compound	space group	system	method	remark	result
brownmillerite Sr2In2O5	Ima2	Cl on O's site, site 8c at 0.14 0.08 0.44, in the growth that favours it most	r2SCAN with HSE06 band edges	further charges may be stable	defect formation energy ΔHD,q (q = +1, EF = EV) -0.61 eV
tetragonal YNbO4	I41/a	Y on Nb's site, in the growth that favours it most	r2SCAN with HSE06 band edges	-	defect formation energy ΔHD,q (q = +1, EF = EV) 2.50 eV; defect formation energy ΔHD,q (q = -1, EF = EV) 4.61 eV; defect formation energy ΔHD,q (q = -2, EF = EV) 5.73 eV
tetradymite Bi2Te2S	-	fluorine substituting for tellurium, in the growth that favours it most	r2SCAN+rVV10 with HSE06 band edges	further charges may be stable	defect formation energy ΔHD,q (q = -1, EF = EV) 2.26 eV
ordered GeTe0.875Se0.125	R3m, no. 160	selenium on the germanium site, site 3a at 0 0 0.5, in the growth that favours it most	r2SCAN+rVV10 with HSE06 band edges	-	defect formation energy ΔHD,q (q = 0, EF = EV) 1.42 eV; defect formation energy ΔHD,q (q = -2, EF = EV) 1.66 eV
WO3	P2_1/c, no. 14	niobium substituting for tungsten, in the growth that favours it most	r2SCAN with HSE06 band edges	-	defect formation energy ΔHD,q (q = -1, EF = EV) 2.68 eV
SnO	Pmn2_1, no. 31	copper at an interstitial site, in the growth that favours it most	r2SCAN+rVV10 with HSE06 band edges	further charges may be stable	defect formation energy ΔHD,q (q = +1, EF = EV) -0.17 eV
Ca3WO6	R-3	Ca on W's site, site 3b at 0 0 0.5, in the growth that favours it most	r2SCAN with HSE06 band edges	further charges may be stable	defect formation energy ΔHD,q (q = 0, EF = EV) 6.27 eV; defect formation energy ΔHD,q (q = -1, EF = EV) 8.65 eV; defect formation energy ΔHD,q (q = -2, EF = EV) 10.51 eV; defect formation energy ΔHD,q (q = -3, EF = EV) 12.75 eV; defect formation energy ΔHD,q (q = -4, EF = EV) 15.98 eV
Pb4ZrTi3O12	I4mm, no. 107	titanium on the zirconium site, in the growth that favours it most	r2SCAN with HSE06 band edges	further charges may be stable; Its formation energy is below zero at every Fermi level, so either the crystal takes up this defect in bulk, or a competing phase that would limit it isn't listed	defect formation energy ΔHD,q (q = 0, EF = EV) -0.26 eV
Ba2ZnMoO6	Fm-3m	N on O's site, in the growth that favours it most	r2SCAN with HSE06 band edges	-	defect formation energy ΔHD,q (q = +3, EF = EV) -2.03 eV; defect formation energy ΔHD,q (q = +2, EF = EV) -0.73 eV
Ca2V2O7	C2/m, no. 12	molybdenum substituting for vanadium, in the growth that favours it most	r2SCAN with HSE06 band edges	-	defect formation energy ΔHD,q (q = +1, EF = EV) -2.87 eV; defect formation energy ΔHD,q (q = 0, EF = EV) 0.90 eV; defect formation energy ΔHD,q (q = -1, EF = EV) 5.06 eV
alpha-CaSiN2	-	silicon self-interstitial, in the growth that favours it most	r2SCAN with HSE06 band edges	-	defect formation energy ΔHD,q (q = +3, EF = EV) -0.36 eV; defect formation energy ΔHD,q (q = +2, EF = EV) 0.51 eV
ZrTiO4	P2/c	Fe on Zr's site, in the growth that favours it most	r2SCAN with HSE06 band edges	further charges may be stable	defect formation energy ΔHD,q (q = +4, EF = EV) -2.29 eV; defect formation energy ΔHD,q (q = +3, EF = EV) -1.52 eV; defect formation energy ΔHD,q (q = +2, EF = EV) 0.03 eV; defect formation energy ΔHD,q (q = +1, EF = EV) 0.78 eV
Ag2W2O7	P-1, no. 2	fluorine substituting for oxygen, site 2i at 0.17 0.51 0.7, in equilibrium with the phases into which the crystal would decompose	r2SCAN with HSE06 band edges	further charges may be stable	defect formation energy ΔHD,q (q = +1, EF = EV) -0.78 eV
Mg2VN3	Cmc2_1, no. 36	sulfur substituting for nitrogen, site 8b at 0.15 0.18 0.58, in the growth that favours it most	r2SCAN with HSE06 band edges	further charges may be stable	defect formation energy ΔHD,q (q = +1, EF = EV) -0.33 eV
BaAgScSe3	P2_1/m, no. 11	manganese substituting for scandium, in the growth that favours it most	r2SCAN+rVV10 with HSE06 band edges	-	defect formation energy ΔHD,q (q = +2, EF = EV) 1.17 eV; defect formation energy ΔHD,q (q = +1, EF = EV) 0.68 eV; defect formation energy ΔHD,q (q = 0, EF = EV) 0.61 eV; defect formation energy ΔHD,q (q = -1, EF = EV) 0.90 eV
PdSe2O5	C2/c, no. 15	manganese substituting for palladium, in equilibrium with the phases into which the crystal would decompose	r2SCAN+rVV10 with HSE06 band edges	-	defect formation energy ΔHD,q (q = +1, EF = EV) 0.11 eV; defect formation energy ΔHD,q (q = 0, EF = EV) 1.42 eV
TiNb3O6	R-3, no. 148	chlorine substituting for oxygen, site 18f at 0.08 0.24 0.17, in the growth that favours it most	r2SCAN with HSE06 band edges	-	defect formation energy ΔHD,q (q = +1, EF = EV) 0.61 eV; defect formation energy ΔHD,q (q = 0, EF = EV) 1.90 eV
rhombohedral BiAlO3	R3c	Pb on Bi's site, in the growth that favours it most	r2SCAN with HSE06 band edges	further charges may be stable	defect formation energy ΔHD,q (q = +1, EF = EV) -0.18 eV
BaIn2O4	P2_1/c, no. 14	promethium substituting for indium, site 4e at 0.44 0.25 0.45, in the growth that favours it most	r2SCAN with HSE06 band edges	further charges may be stable	defect formation energy ΔHD,q (q = 0, EF = EV) 0.47 eV
Ca3BN3	P4/mmm, no. 123	sulfur substituting for nitrogen, site 1c at 0.5 0.5 0, in the growth that favours it most	r2SCAN with HSE06 band edges	-	defect formation energy ΔHD,q (q = +1, EF = EV) -0.11 eV
As2TeSe2	C2/m, no. 12	fluorine substituting for selenium, site 4i at 0.14 0 0.97, in the growth that favours it most	r2SCAN+rVV10 with HSE06 band edges	-	defect formation energy ΔHD,q (q = +1, EF = EV) 0.33 eV; defect formation energy ΔHD,q (q = -1, EF = EV) 2.02 eV
ZrP2O7	Pnnm, no. 58	manganese substituting for zirconium, in the growth that favours it most	r2SCAN with HSE06 band edges	further charges may be stable; The perfect crystal gains by a distortion that a defect or a carrier set off in another calculation, so it is probably unstable at 0 K, and these numbers are for the undistorted form	defect formation energy ΔHD,q (q = +3, EF = EV) 1.95 eV; defect formation energy ΔHD,q (q = +1, EF = EV) 1.49 eV
SrSnO3	Imma, no. 74	aluminum substituting for tin, in the growth that favours it most	r2SCAN with HSE06 band edges	further charges may be stable; The perfect crystal gains by a distortion that a defect or a carrier set off in another calculation, so it is probably unstable at 0 K, and these numbers are for the undistorted form	defect formation energy ΔHD,q (q = +2, EF = EV) 0.22 eV; defect formation energy ΔHD,q (q = +1, EF = EV) 1.00 eV; defect formation energy ΔHD,q (q = 0, EF = EV) 1.76 eV
Ba2VN3	Cmce, no. 64	tungsten substituting for vanadium, in the growth that favours it most	r2SCAN with HSE06 band edges	further charges may be stable	defect formation energy ΔHD,q (q = +1, EF = EV) -1.91 eV; defect formation energy ΔHD,q (q = 0, EF = EV) 0.44 eV